Computed values

Calculations on HfTa4 (space group C2/m) with DFT-PBEsol yield an average distance from the Ta site to its 14 nearest neighbors of 3.064 angstrom.